Computed values

Formula, Case, Method, Remark, Result
reaction HCl* → Cl* + H* on Si-terminated C54-TiSi2(111) precovered with 8.8 Si per nm², periodic surface cell of 1.36 square nanometres, RPBE//rev-vdW-DF2, not checked against measurements, "reaction energy relative to isolated adsorbed species, without coadsorbate interactions -0.89 eV"
4H-silicon carbide, "Bi dopant on a Si site (Bi_{Si}), 4H phase, 1×10²⁰ cm⁻³ defects on Si h sites, charge state +1, without free-carrier scattering", HSE06 (partly with r²SCAN force constants) + T-matrix and Boltzmann transport, "the same calculation in r2SCAN missed its lab check on dopants that give free carriers; from a small supercell, whose images affect the defect strongly", average defect scattering rate of 2 THz phonons from mass contrast alone 5.1 ns⁻¹; average defect scattering rate of 3 THz phonons from mass contrast alone 75 ns⁻¹; average defect scattering rate of 4 THz phonons from mass contrast alone 880 ns⁻¹; average defect scattering rate of 6 THz phonons from mass contrast alone 120 ns⁻¹; average defect scattering rate of 8 THz phonons from mass contrast alone 62 ns⁻¹; average defect scattering rate of 12 THz phonons from mass contrast alone 70 ns⁻¹